## UIn2O6 (space group No. 150)
r2SCAN+rVV10 results
enthalpy of formation: -2.46 eV atom⁻¹

## Ga2MgGeO6 (space group No. 14)
r²SCAN results
enthalpy of formation: -2.21 eV atom⁻¹

## W4YB (space group No. 14)
r²SCAN results
enthalpy of formation: -0.14 eV atom⁻¹

## Ir2BaO5 (space group No. 2)
r2SCANh results
enthalpy of formation: -1.49 eV atom⁻¹

## Be3Sb2P4 (space group No. 166)
r2SCAN+rVV10 results
enthalpy of formation: 0.08 eV atom⁻¹

## TbInSiO5 (space group C2/c)
r²SCAN results
enthalpy of formation: -2.94 eV atom⁻¹

## MnNb2B2 (space group No. 127)
r²SCAN results
enthalpy of formation: -0.64 eV atom⁻¹

## IrFe2MnO6 (space group No. 1)
HSE06 results
enthalpy of formation: -1.47 eV atom⁻¹

## Zn4CO (space group No. 4)
r²SCAN results
enthalpy of formation: -0.43 eV atom⁻¹

## Be4Zr3B4 (space group No. 139)
r²SCAN results
enthalpy of formation: -0.53 eV atom⁻¹

## TiPdS2 (space group No. 156)
r2SCAN+rVV10 results
enthalpy of formation: -1.02 eV atom⁻¹

## NiY3O6 (space group No. 36)
r2SCAN+U results
enthalpy of formation: -3.17 eV atom⁻¹